First-principles data

LAK on r2SCAN geometries run on amorphous InGaZnO4 of low density (5.53 g/cm³), Zn atom (bonded to 4 O; to 5 O without the defect; 3.44 Å from the defect) at an O vacancy (charge 0; the missing O was bonded to 2 In and 1 Zn; nearest metals In at 1.6 Å, In at 1.9 Å, Zn at 3.4 Å, Zn at 3.4 Å and Zn at 3.5 Å) (remark: such values missed their lab check; a learned potential made the glass) finished: quadrupole coupling C_Q of ⁶⁷Zn = -23.9 MHz